Simulation summary

C22H13ClN2 [P-1] by r2SCAN+rVV10 => energy above the convex hull 288 meV per atom, E_coh 5.46 eV per atom, ρ 1.45 g/cm3
BiSrBa2Na3Sb2 [Amm2] by r2SCAN+rVV10 => energy above the convex hull 2 meV per atom, E_coh 3.01 eV per atom, ρ 4.77 g/cm3, energy of formation including the spin-orbit interaction -1.017 eV per atom